Calculated properties

Task: estimate the HSE12s result for a (1 1 0)-oriented surface of tetragonal Ca₅Pd₄Ag (space group No. 123) (thickness t = 9.9 Å) (remark: doubtful: it includes the strain energy of another functional's geometry).
Answer: surface energy 0.67 J/m²

Task: estimate the HSE06 result for rhombohedral K₄NaAt₅ (space group No. 166).
Answer: calculated band gap 3.69 eV

Q: What does HSE06 give for neutral antisite tantalum on the molybdenum sublattice in orthorhombic TaMoS₃Te (space group No. 44) (24-atom supercell) (remark: doubtful: the cells may differ in a second way, such as a distortion that only some of them made, so their differences needn't come from the stated change)?
A: The density of states within about 0.4 eV of the Fermi level is 0.264 states/eV per atom.

Q: What does LAK give for neutral antisite palladium on the zinc sublattice in rhombohedral Ca₂Pd₃Zn (space group No. 166) (24 atoms per supercell, pure elements as reference) (remark: doubtful: it includes the strain energy of another functional's geometry)?
A: The defect formation energy is 0.09 eV.

Task: estimate the LDA result for Se substituting for As (site 1 of 2) in Al5P2As3 (space group C2) (16.7% Se).
Answer: calculated widest gap near the Fermi level 1.342 eV and calculated gap between filled and empty levels 0.000 eV

Task: estimate the r2SCAN result for CdHg4Se4Te (space group I-4m2).
Answer: lattice constant a 4.435 Å, lattice constant c 31.08 Å, density 7.381 g/cm³, mean distance to the nearest neighbour 2.694 Å and mean distance from Se to its 4 nearest neighbours 2.682 Å

Task: estimate the r2SCAN result for a neutral Ag vacancy (site 2 of 4) in Ag9Ga2Sn (space group P4/mmm) (24-atom cell) (remark: doubtful).
Answer: density of states within about 0.4 eV of the Fermi level 0.338 states/eV per atom

Q: What does LDA give for tantalum incorporated on the aluminum sublattice in NiAs-type AlAs (space group No. 194) (on 1 of 18 sublattice sites)?
A: The density of states within about 0.4 eV of the Fermi level is 0.241 states/eV per atom.

Q: What does HSE06 give for a neutral Co vacancy in Co2AuS4 (space group I41/amd) (28-atom cell)?
A: The density of states within about 0.4 eV of the Fermi level is 0.343 states/eV per atom.

Q: What does PBEsol give for tetragonal Hf₂Cu₂Ga (space group No. 127)?
A: The volume is 16.1 Å³ per atom.

Task: estimate the r2SCAN result for a (112̄0)-oriented surface of rhombohedral Mg₃N₂ (space group No. 167) (thickness t = 8.1 Å).
Answer: ionization potential 2.95 eV

Task: estimate the r2SCAN+D3(BJ) result for InAlP2 (space group Cm).
Answer: calculated widest gap near the Fermi level 1.853 eV and calculated gap between filled and empty levels 1.853 eV
In experiments on Al0.5In0.5P (alloy, F-43m), the smallest direct gap is 2.61 eV (film, 6e+17 carriers per cm³, p-type cladding layer in laser structure, photoreflectance).